[r²SCAN+rVV10] bare Ru(0001), reaction [C2H5S]* + Hf(NMe2)4 → NMe2* + [C2H5S]Hf(NMe2)3 (Hf(NMe2)4 = tetrakis(dimethylamido)hafnium) at a full inhibitor layer of diethyl disulfide (bound by Et2S2 → 2 C2H5S*; 2.5 per nm²), less one molecule per cell,, 1.57 nm² cell (remark: an unconfirmed saddle): dTS(Hf–S), reacting atoms = 2.63 Å, dTS(Hf–N), reacting atoms = 2.89 Å, dTS(N–Ru), reacting atoms = 2.17 Å